Computed values

Crystal  System  Method  Remark  Result
amorphous InGaZnO4 of low density (4.75 g/cm³)  O atom (bonded to 3 In at 2.05 to 2.15 Å), defect-free, quenched sample 6  r2SCAN meta-GGA  such values missed their lab check; a learned potential made the glass  quadrupole coupling C_Q of ¹⁷O 5.31 MHz; field-gradient asymmetry η 0.60
amorphous In2O3  O atom (bonded to 3 In at 2.09 to 2.23 Å), defect-free, quenched sample 1  LAK on r2SCAN geometries  such values missed their lab check; a learned potential made the glass  quadrupole coupling C_Q of ¹⁷O 2.11 MHz
a-InGaZnO (In:Ga:Zn = 1:3:2)  O atom (bonded to 1 In, 1 Ga and 2 Zn; to 1 In, 1 Ga and 1 Zn without the defect; 3.06 Å from the defect) at an O vacancy holding one H (charge -1; as H on metal; the missing O was bonded to 1 In and 2 Ga; nearest metals Ga at 1.5 Å, Ga at 1.7 Å, In at 2.7 Å, Zn at 3.1 Å and In at 3.5 Å)  HSE06 on r2SCAN geometries  such values missed their lab check; a learned potential made the glass; metals trap two of the electrons, and in HSE06 such forms are almost never as stable as charge +1  quadrupole coupling C_Q of ¹⁷O -2.93 MHz
a-InGaZnO (In:Ga:Zn = 4:2:3)  O atom (bonded to 2 In and 2 Zn; 3.06 Å from the defect) at an O vacancy holding one H (charge -1; as H on metal; the missing O was bonded to 2 In and 1 Zn; nearest metals In at 1.7 Å, In at 2.1 Å, Zn at 2.1 Å, In at 3.4 Å and In at 3.5 Å)  HSE06 on r2SCAN geometries  such values missed their lab check; a learned potential made the glass; metals trap two of the electrons, and in HSE06 such forms are almost never as stable as charge +1  quadrupole coupling C_Q of ¹⁷O 1.98 MHz